DFT results

* single Na adatom on 1L-MoTe₂: r²SCAN+rVV10 (remark: this method missed its lab check on barriers) adatom migration barrier for hopping in the most favourable direction 0.051 eV
* Nb adatom on W(110): r²SCAN+rVV10 (remark: this method missed its lab check on barriers) adatom migration barrier for hopping in the most favourable direction 0.630 eV
* isolated V adatom on F-covered Si(111) (F bound 1:1 to the top-layer Si atoms): rev-vdW-DF2 (remark: the same calculation in r2SCAN+rVV10 missed its lab check on barriers; an idealized termination) adatom migration barrier for hopping in the most favourable direction 0.110 eV
* adsorbed Ta monomer on compressively strained Ti(0001) (3%, biaxial): r²SCAN+rVV10 (remark: not checked against measurements; the clean slab's structure differs between functionals) adatom migration barrier for hopping in the most favourable direction 0.004 eV